First-principles data

We ran PBEsol ΔSCF on HSE06 geometries on a Si atom (bonded to 3 O at 1.62 to 1.63 Å and 1 Si at 2.35 Å; 1.3 Å from the defect's centre; 5.1 Å into the amorphous SiO2 from the interface) at an O vacancy (charge 0; 4.4 Å into the amorphous SiO2 from the interface) in a stack of 4H-SiC(11-20) with an overlayer of SiO2 (remark: atoms' shifts narrowly missed their lab check; one small model of the interface; the frozen core made Si's shifts 12% too large in test molecules; includes this model's interface dipole) and found that its Si 2p binding energy shift with respect to the average in the interior of defect-free 4H-SiC is 1.66 eV, its initial-state Si 2p CLS vs. the mean line of the defect-free 4H-SiC interior is 0.41 eV and its Si 2p binding energy shift due to final-state effects, relative to the average inside the 4H-SiC with the defect absent is 1.25 eV.